Compound; Symmetry; Functional; Transverse elastic wave velocity in the polycrystal [km/s]; Debye temperature from elastic constants [K]
Ag2ZnSiS2TeSe; Cm; DFT (PBEsol); 1.875; 221.1